Calculated properties

Crystal; Symmetry; Case; Method; Remark; Result; measured
LaPS; Imm2; -; DFT-PBE; -; atomic volume 22.9 A^3/atom; -
CsAlTi2O6 (cesium aluminum titanium oxide); R3m; -; DFT-r2SCAN; -; atomic volume 14.0 A^3/atom; -
SnMo3S3 (tin molybdenum sulfide); P6_3/m; -; DFT-HSE06; -; calculated energy band gap 0.00 eV; -
CoVAsTe; P3m1; double counting: fixed, kelvin: 600; PBEsol+DMFT at 600 K with a fixed double counting, paramagnetic; -; "DMFT-calculated electronic gap of the paramagnet 0.0 eV; largest PM-state long-lived site magnetic moment along one axis calculated with DMFT 1.8 μ_B; largest instantaneous local magnetic moment along one axis from DMFT 2.52 μ_B"; -
HfOSe; P4/nmm; -; DFT-r2SCAN; -; clamped-ion permittivity ε∞ computed with the r2SCAN functional 9.95; -
B2 RhY; Pm-3m; -; DFT-r2SCAN; -; K0 117 GPa; -
ScZr3Co4; Im-3m; -; DFT-r2SCAN; -; formation enthalpy -0.34 eV per atom; -
YCu4O8Cl; I4/mmm; -; DFT-r2SCAN; -; formation enthalpy -0.99 eV per atom; -
NdIrGe (neodymium iridium germanide); Pnma; -; DFT-PBE; 4f moments left out; magnetic moment per atom 0.00 Bohr magnetons per atom; -
La2Ni2I (lanthanum nickel iodide); C2/m; -; DFT-r2SCAN; -; magnetic moment per atom 0.00 Bohr magnetons per atom; -
Ra2YNbO6 (radium yttrium niobium oxide); Fm-3m; -; r2SCANh; -; formation enthalpy -3.34 eV per atom; -
GdV2Fe4Ga6; Immm; -; DFT-r2SCAN; -; formation enthalpy -0.26 eV per atom; -
YCo3Ni2 intermetallic; P6/mmm; -; DFT-PBEsol; -; "calculated density 8.10 g/cm^3; Fermi-level density of states 1.31 per eV per atom"; -
CsAuI2; I-42m; -; DFT-HSE06; -; calculated energy band gap 3.50 eV; -
AlMoCl6; P-31m; -; r2SCAN+rVV10; -; "calculated density 3.08 g/cm^3; signed distance to the hull of all other phases (positive above) 2 meV atom⁻¹; cohesive energy 3.76 eV per atom"; -
KNbF6 (potassium niobium fluoride); R-3; -; DFT-PBE; -; calculated energy band gap 5.62 eV; -
Mg2SbN3; P4_2/mnm; -; DFT-r2SCAN; -; atomic volume 14.1 A^3/atom; -
Zr3V2Sn3C (zirconium vanadium tin carbide); P6_3/mcm; -; DFT-r2SCAN; -; magnetic moment per atom 0.00 Bohr magnetons per atom; -
NaSiBO4; Pca21; -; DD-r2SCANH; -; calculated energy band gap 10.14 eV; -
CoAuGa3 intermetallic; P4/nmm; -; DFT-r2SCAN; -; "calculated density 9.74 g/cm^3; cohesive energy 3.49 eV per atom; Fermi-level density of states 0.32 per eV per atom"; -
Th3Si5 (thorium silicide); P-62m; -; DFT-PBE; -; "calculated density 8.03 g/cm^3; signed distance to the hull of all other phases (positive above) -5 meV atom⁻¹; cohesive energy 5.85 eV per atom; Fermi-level density of states 0.59 per eV per atom"; Th3Si5 (hexagonal, P6/mmm): density = 7.91 g/cm³ (theoretical (X-ray) density)
TlBS2; C2/c; spin-unpolarized; DFT-PBE; -; "calculated density 5.06 g/cm^3; cohesive energy 4.02 eV per atom"; -
Cu2BeSiTe4; I-4; -; DFT-r2SCAN; -; "calculated density 5.60 g/cm^3; cohesive energy 3.37 eV per atom"; -
KCrO2 (potassium chromium oxide); Fd-3m; -; r2SCAN+U; -; "calculated density 4.29 g/cm^3; signed distance to the hull of all other phases (positive above) 164 meV atom⁻¹"; -